{"compound": "Au3HSe2O8", "space_group": "P-1, triclinic", "method": "HSE06", "computed direct gap Eg^dir [eV]": 2.24}
{"compound": "GaHF4", "space_group": "P21/m, monoclinic", "method": "r2SCAN+rVV10", "net magnetization [Bohr magnetons per atom]": 0.0}
{"compound": "Ga5Co2Mn", "space_group": "R-3m, rhombohedral", "system": "(01-12)-oriented surface", "method": "r2SCAN", "vacuum work function [eV]": 4.3}
{"compound": "Cs9(CN)2I7", "space_group": "P2/m", "method": "r2SCAN", "atomic volume [Å3/atom]": 42}
{"compound": "SnMg2S4", "space_group": "I-42d, tetragonal", "method": "HSE06", "computed direct gap Eg^dir [eV]": 2.83, "computed Eg (with SOC) [eV]": 2.83, "lab value": "SnMg2S4 (orthorhombic, Pnma): band gap 2.05 eV (approximate)"}
{"compound": "W2TiO7", "space_group": "Cmmm, orthorhombic", "method": "r2SCAN+U+rVV10", "E_form [eV/atom]": -2.3}
{"compound": "SiSeF8", "space_group": "P1", "method": "r2SCAN+rVV10", "computed direct gap Eg^dir [eV]": 5.84}
{"compound": "NbFeAgLiO5", "space_group": "C2, monoclinic", "method": "r2SCAN", "G [GPa]": 28, "elastic modulus (E) [GPa]": 78}
{"compound": "VZrO3", "space_group": "Pna21, orthorhombic", "method": "r2SCAN+U", "B0 [GPa]": 149}
{"compound": "MnNi3O6", "space_group": "R3, rhombohedral", "method": "r2SCAN+U", "E_form [eV/atom]": -1.3}
{"compound": "Sn3MoAs6", "space_group": "R-3m, rhombohedral", "method": "r2SCAN+rVV10", "E_form [eV/atom]": 0.0}
{"compound": "NiFe", "space_group": "R-3m, rhombohedral", "method": "r2SCAN", "G [GPa]": 63, "elastic modulus (E) [GPa]": 170}
{"compound": "Nb2GaAgS5", "space_group": "P21/m, monoclinic", "method": "r2SCAN+rVV10", "atomic volume [Å3/atom]": 19}
{"compound": "AlMn3La4Si4B12", "space_group": "C222, orthorhombic", "system": "(010)-oriented surface", "method": "r2SCAN", "surface formation energy [J/m2]": 1.7}
{"compound": "Y3HfN4", "space_group": "Cmmm", "method": "r2SCAN", "net magnetization [Bohr magnetons per atom]": 0.0}
{"compound": "TiMnSi", "space_group": "Pnma", "system": "no spin", "method": "r2SCAN", "E_form [eV/atom]": -0.5}
{"compound": "SnCa3O5", "space_group": "P21/c, monoclinic", "system": "no spin", "method": "r2SCAN", "atomic volume [Å3/atom]": 13}
{"compound": "Mn2BiSb", "space_group": "P-6m2", "method": "r2SCAN", "atomic volume [Å3/atom]": 23}
{"compound": "Ba2SbI", "space_group": "R-3m, rhombohedral", "method": "HSEsol", "E_form [eV/atom]": -1.6}
{"compound": "Ni2GaSiS4", "space_group": "I-4", "system": "double counting: fixed, bands: pbesol, kelvin: 600", "method": "PBEsol+DMFT at 600 K with a fixed double counting, paramagnetic", "band gap of the paramagnetic state from DMFT [eV]": 0.0, "DMFT mass renormalization": 2.54, "linear specific-heat coefficient γ (DMFT, per f.u.) [mJ/(mol K²)]": 66.4, "max. long-lived local moment mz (DMFT, PM phase) [Bohr magnetons]": 0.50, "largest DMFT instantaneous on-site magnetic moment (z component) [Bohr magnetons]": 0.98}
{"compound": "YAlB4", "space_group": "P4/mmm", "system": "(101) surface", "method": "r2SCAN", "surface formation energy [J/m2]": 1.5}
{"compound": "V2PdMgO6", "space_group": "C2/m, monoclinic", "method": "r2SCAN+U", "remark": "the magnetic order is undecided", "maximum atomic magnetic moment μ_max [Bohr magnetons]": 0.39, "μ_0M_s [T]": 0.03, "abs((N_↑ − N_↓)/(N_↑ + N_↓)) at EF [%]": 68, "energy of the lowest non-ferromagnetic order relative to the ferromagnetic state [meV per magnetic atom]": 0.0}
{"compound": "V2SiO4", "space_group": "Pnma", "method": "r2SCAN", "volumetric mass density [g/cm³]": 4.22, "formation energy with respect to competing phases [meV/atom]": 52, "cohesive energy (E_coh) [eV/atom]": 6.19}
{"compound": "KCu2As", "space_group": "I41/amd", "method": "the RPA on formation and cohesion (on r2SCAN's orbitals)", "formation energy from exact exchange plus RPA correlation (EXX+RPA) [eV/atom]": -0.16}